Task: estimate the HSE06 on r²SCAN geometries result for an O atom (bonded to 1 In, 1 Ga and 2 Zn; 3.07 Å from the defect) at interstitial H (charge -1; as H on metal; nearest metals Ga at 1.6 Å, Ga at 2.3 Å, Zn at 2.6 Å, Zn at 3.1 Å and Zn at 3.3 Å) in amorphous 1:3:6 indium-gallium-zinc oxide (remark: such values missed their lab check; a learned potential made the glass; usually not the lowest form at this charge; the sign means little, as η is near 1).
Answer: ¹⁷O QCC (C_Q) -2.77 MHz

Q: What does LAK on r²SCAN geometries give for an O atom (bonded to 2 In and 1 Ga; 2.81 Å from the defect) at interstitial H (charge +1; as a hydroxyl; nearest metals Ga at 2.5 Å, In at 2.6 Å, In at 2.6 Å, Zn at 2.8 Å and In at 2.9 Å) in amorphous 2:1:1 indium-gallium-zinc oxide (remark: such values missed their lab check; a learned potential made the glass; the sign means little, as η is near 1)?
A: The ¹⁷O QCC (C_Q) is 2.99 MHz.

Task: estimate the HSE06 on r²SCAN geometries result for an O atom (bonded to 3 Ga at 1.84 to 1.98 Å) (the 4th highest in coupling of 4 such) in amorphous indium-gallium oxide (1:5 In:Ga) (sample 1, generated by quenching, no defect introduced) (remark: such values missed their lab check; a learned potential made the glass).
Answer: ¹⁷O QCC (C_Q) 5.51 MHz

Task: estimate the LAK on r²SCAN geometries result for an O atom (bonded to 1 In, 1 Ga and 2 Zn; 3.15 Å from the defect) at interstitial H (charge +1; as a hydroxyl; nearest metals In at 2.6 Å, In at 2.6 Å, Zn at 2.8 Å, Ga at 3.0 Å and Ga at 3.0 Å) in amorphous InGaZnO4 with a low mass density of 5.53 g cm⁻³ (remark: such values missed their lab check; a learned potential made the glass).
Answer: ¹⁷O QCC (C_Q) -2.15 MHz

Q: What does HSE06 on r²SCAN geometries give for an O atom (bonded to 3 In and 1 Ga; 3.19 Å from the defect) at interstitial H (charge -1; as H on metal; nearest metals In at 1.7 Å, In at 2.1 Å, In at 3.1 Å, Ga at 3.2 Å and Ga at 3.4 Å) in amorphous In-Ga-Zn oxide (In:Ga:Zn = 4:1:1) (remark: such values missed their lab check; a learned potential made the glass; usually not the lowest form at this charge; the sign means little, as η is near 1)?
A: The ¹⁷O QCC (C_Q) is -3.56 MHz.

Task: estimate the r²SCAN with semicore states result for an O atom (bonded to 1 In and 2 Ga at 1.86 to 2.13 Å) in amorphous indium-gallium oxide (1:1 In:Ga) (sample 1, generated by quenching, no defect introduced) (remark: such values missed their lab check; a learned potential made the glass).
Answer: ¹⁷O QCC (C_Q) 4.74 MHz

Q: What does LAK on r²SCAN geometries give for an O atom (bonded to 4 In; 3.48 Å from the defect) at an O vacancy holding one H (charge +1; as H on metal; the missing O was bonded to 4 In; nearest metals In at 2.0 Å, In at 2.1 Å, In at 2.4 Å, In at 2.4 Å and In at 3.7 Å) in non-crystalline In2O3 (remark: such values missed their lab check; a learned potential made the glass)?
A: The ¹⁷O QCC (C_Q) is 2.95 MHz.

Task: estimate the r2SCAN meta-GGA result for an O atom (bonded to 3 Ga; 3.32 Å from the defect) at an O vacancy (charge +2; the missing O was bonded to 3 Ga; nearest metals Ga at 1.9 Å, Ga at 2.1 Å, Ga at 2.3 Å, Ga at 3.0 Å and Ga at 3.1 Å) in amorphous Ga2O3 (remark: such values missed their lab check; a learned potential made the glass; includes a lasting rearrangement of the glass).
Answer: ¹⁷O QCC (C_Q) 4.63 MHz and EFG asymmetry parameter η 0.64